Simulation summary

r²SCAN+rVV10 run on Si(111) with a single hydrogen atom chemisorbed on each first-layer silicon atom, etch step (*Si)GeHCl2 + HF(g) + H2O(g) → *SiH + GeHCl2F(g) + H2O(g) (HF breaking the last Ge-Si back bond, with H2O as the proton's relay), 1.15 nm² cell (remark: this method missed its lab check on barriers) finished: energy barrier from the adsorbed reactants to the transition state = 2.04 eV, E_TS (relative to separated reactants) = 1.16 eV, activation energy of the reverse reaction starting from the adsorbed products = 1.62 eV